Calculations on Nb2Cr4C3 (No. 99) with r2SCAN yield a density of 6.73 g/cm³, an energy above competing phases of 92 meV/atom, a cohesive energy of 5.71 eV/atom and a states at Fermi level of 0.33 per eV per atom. Calculations on YCoMnF7 (No. 14) with r2SCAN+U yield a density of 4.49 g/cm³ and an energy above competing phases of 13 meV/atom. Calculations on In2O3 (No. 148) (spin polarisation off) with r2SCAN+U yield a density of 7.01 g/cm³. Experiment gives In2O3 (cubic, Ia-3) a density of 7.18 g/cm³ (298 K). With r2SCAN+rVV10, we obtain for ScCr2As2 (No. 129) a density of 5.70 g/cm³, an energy above competing phases of 79 meV/atom, a cohesive energy of 4.30 eV/atom and a states at Fermi level of 0.26 per eV per atom. Calculations on Al7Te10 (R32) with r2SCAN+rVV10 yield a density of 4.45 g/cm³, an energy above competing phases of -5 meV/atom and a cohesive energy of 3.54 eV/atom. Calculations on Ba4Sb2Te (I-42d) with r2SCAN+rVV10 yield a density of 5.37 g/cm³, an energy above competing phases of -50 meV/atom and a cohesive energy of 4.01 eV/atom. With r2SCAN, we obtain for Tc4Os3Al (No. 12) a density of 14.68 g/cm³, an energy above competing phases of 49 meV/atom, a cohesive energy of 6.80 eV/atom and a states at Fermi level of 0.60 per eV per atom. Calculations on tetragonal CsAuBr3 perovskite with r2SCAN+rVV10 yield a density of 5.69 g/cm³, an energy above competing phases of -47 meV/atom and a cohesive energy of 2.83 eV/atom. With r2SCAN+rVV10, we obtain for CmOI (No. 129) a density of 8.77 g/cm³ and a cohesive energy of 5.69 eV/atom. Calculations on HfZr4C4 (C2/m) with r2SCAN yield a density of 7.55 g/cm³, an energy above competing phases of 6 meV/atom, a cohesive energy of 7.59 eV/atom and a states at Fermi level of 0.25 per eV per atom. Calculations on NiSe (P21/c) with r2SCAN yield a density of 6.79 g/cm³, a cohesive energy of 3.91 eV/atom and a states at Fermi level of 0.654 per eV per atom. In experiments on NiSe (phase not stated), the density is 7.2 g/cm³ (300 K) and the cohesive energy is 728 kJ/mol (heats of formation). Calculations on ZrMo2O6 (No. 14) with r2SCAN yield a density of 6.04 g/cm³, a cohesive energy of 6.39 eV/atom and a states at Fermi level of 0.139 per eV per atom. Calculations on HfTaN3 (No. 54) with r2SCAN yield a density of 10.99 g/cm³ and an energy above competing phases of -34 meV/atom. Calculations on Sr3Y2Sb4 (No. 1) with r2SCAN+rVV10 yield a density of 5.23 g/cm³, an energy above competing phases of 63 meV/atom and a cohesive energy of 4.11 eV/atom. With r2SCAN+rVV10, we obtain for HfZrSnO5 (No. 14) a density of 7.50 g/cm³, an energy above competing phases of 20 meV/atom and a cohesive energy of 7.02 eV/atom. With r2SCAN, we obtain for Ca2YSe (No. 129) a density of 3.04 g/cm³, an energy above competing phases of 173 meV/atom, a cohesive energy of 3.69 eV/atom and a states at Fermi level of 0.75 per eV per atom. With r2SCAN+rVV10, we obtain for MgAg4Bi2 (No. 12) (spin polarisation off) a density of 9.32 g/cm³, a cohesive energy of 2.83 eV/atom and a states at Fermi level of 0.288 per eV per atom. Calculations on ordered GeSe0.5S0.5 (No. 6) with r2SCAN+rVV10 yield a density of 4.76 g/cm³, an energy above competing phases of 54 meV/atom and a cohesive energy of 3.68 eV/atom. With PBEsol, we obtain for TlCu3Ti2S5 (No. 11) a density of 5.90 g/cm³, an energy above competing phases of 111 meV/atom and a states at Fermi level of 0.39 per eV per atom. With r2SCAN+rVV10, we obtain for Ti2VTeSe4 (P-1) a density of 5.57 g/cm³, an energy above competing phases of 23 meV/atom, a cohesive energy of 4.66 eV/atom and a states at Fermi level of 0.13 per eV per atom. Calculations on YMnNi2Ge2 (No. 164) with r2SCAN yield a density of 7.17 g/cm³, an energy above competing phases of -41 meV/atom, a cohesive energy of 4.73 eV/atom and a states at Fermi level of 0.38 per eV per atom. Calculations on HfTaFe4 (No. 216) with r2SCAN yield a density of 11.59 g/cm³, an energy above competing phases of 12 meV/atom, a cohesive energy of 5.65 eV/atom and a states at Fermi level of 0.57 per eV per atom. Calculations on Fe3TaSe5 (No. 156) with r2SCAN+rVV10 yield a density of 6.52 g/cm³, an energy above competing phases of 138 meV/atom, a cohesive energy of 4.50 eV/atom and a states at Fermi level of 0.42 per eV per atom. Calculations on Ti3P-type Ta3Si (spin polarisation off) with r2SCAN+rVV10 yield a density of 14.22 g/cm³, a cohesive energy of 7.95 eV/atom and a states at Fermi level of 0.496 per eV per atom. Measurements on Ta3Si (PTi3 type, P42/n) find a density of 14.11 g/cm³. With r2SCAN+U+rVV10, we obtain for BiCo2GaO5 (No. 14) a density of 7.91 g/cm³. With r2SCAN+rVV10, we obtain for SrSi2 (No. 186) a density of 3.08 g/cm³, an energy above competing phases of 143 meV/atom and a cohesive energy of 4.16 eV/atom. Measurements on SrSi2 (phase not stated) find a density of 3.35 g/cm³ (cubic). With r2SCAN+rVV10, we obtain for Sn2Nb2O5 (P21/c) a density of 6.04 g/cm³, an energy above competing phases of 65 meV/atom, a cohesive energy of 6.07 eV/atom and a states at Fermi level of 0.12 per eV per atom. Calculations on LaNi2Rh5B2 (No. 65) with PBEsol yield a density of 10.25 g/cm³, an energy above competing phases of 100 meV/atom and a states at Fermi level of 1.12 per eV per atom. Calculations on MoPNSe3 (C2/m) with r2SCAN+rVV10 yield a density of 5.17 g/cm³, an energy above competing phases of 63 meV/atom and a cohesive energy of 4.19 eV/atom. Calculations on Hf7Si (Pnma) with r2SCAN yield a density of 12.39 g/cm³, an energy above competing phases of 141 meV/atom, a cohesive energy of 6.31 eV/atom and a states at Fermi level of 0.84 per eV per atom. With r2SCAN+U+rVV10, we obtain for NiRuCl6 (No. 163) a density of 3.49 g/cm³ and an energy above competing phases of 1 meV/atom. Calculations on FeIn2Se3S (P41) with r2SCAN+rVV10 yield a density of 5.55 g/cm³, an energy above competing phases of 34 meV/atom and a cohesive energy of 3.66 eV/atom.